Simulation summary

monoclinic KZnSnTe₃ (space group P2₁/m) by r²SCAN+rVV10 -> mean net atomic charge of K from Bader analysis 0.80 e, mean net atomic charge of Zn from Bader analysis 0.56 e, mean net atomic charge of Sn from Bader analysis 0.82 e, mean net atomic charge of Te from Bader analysis -0.72 e
cubic ZrCo₄Au (space group F4̄3m) by r²SCAN -> ΔEf -0.19 eV/atom